Within HSE06 ΔSCF on r2SCAN+rVV10 geometries, a Cl atom (bonded to Hf; one of 2 alike) of intact adsorbed HfCl4 on hydroxylated monoclinic HfO2(001) surface (7.6 bridging OH/nm²) (coverage 0.95 per nm²) (remark: not checked against measurements; partly dissociated, with a bond stretched by over 18%) is found to have a core-level Cl 2p3/2 binding-energy shift (relative to Cl bonded to Hf in gaseous HfCl4) of -3.13 eV.